First-principles data

With DD-PBE0 on HSE06 geometries, we obtain for Ge substituting for Zr complexed with Sc substituting for Zr (GeZr–ScZr) in monoclinic zirconia in P2$_{1}$/c (charge 0, spin 1/2, about C1 symmetry, nucleus: Zr with 7 O at 2.08 to 2.22 Å, 3.17 Å from the atom with the most spin) (remark: a lower, rearranged state exists) a quadrupole coupling eQVzz/h of ⁹¹Zr of -24.8 MHz and a net spin on the atom (in its Voronoi cell) of -0.005 electrons.